First-principles data

4H-silicon carbide, K replacing C, 4H phase, h site of the C sublattice, +1 charge state, spin moment 2 μB, excluding scattering by free carriers, isotropic average by HSE06 (partly with r²SCAN force constants) + T-matrix and Boltzmann transport (remark: the same calculation in r2SCAN missed its lab check on dopants that give free carriers; the defect's scattering is probably a little low; leaves out scattering by the defect's spin or reorientation; rough, as it's largely extrapolated to long waves; from a small supercell, whose images affect the defect strongly) => κph (T = 300 K, n_def = 1 × 10²¹ cm⁻³) 70.1 W m⁻¹ K⁻¹
CH2OH* on p-cymene-precovered Ru(0001) (0.6 cymene/nm²), 1.59 nm² cell, cymene: p-cymene by optB88-vdW//rev-vdW-DF2 (remark: the same calculation in rev-vdW-DF2 missed its lab check on clean surfaces) => ΔE_form with CH4, H2O and H2 gases as the energy reference 0.85 eV
amorphous SiO2 with 2.1 OSiMe3 and 2.1 OH per nm², C atom (in C3H6O; bonded to O and 2 C, and to C of the surface) of reacted acetone (turned into C4H9O (with CH3 from the slab, on Si)), coverage 0.69 per nm² by r²SCAN+rVV10 (remark: one small patch, and a learned potential made the glass; the surface is metastable, as it has a lower form; other products may be lower) => internuclear distance of the carbon-oxygen bond 1.44 Å, smallest bond length d(C–C) 1.52 Å, C-C bond length (max) 1.53 Å, C–C bond length to the surface 1.52 Å, height above the topmost non-hydrogen atom of the adsorbate-free surface 0.6 Å
aqueous-phase [Sn(H3SiO4)(OH)4(H2O)]−, octahedral, singlet, ligand bound by 1 O, protonated at O ×3; ligand, in any protonation state: silicate by ωB97M-V/SMD//B3LYP-D4 with no outer waters => HOMO level -10.438 eV, E_LUMO (possibly a diffuse state) 0.375 eV, continuum solvation energy -328.4 kJ mol⁻¹, μ (center-of-mass origin) 7.77 D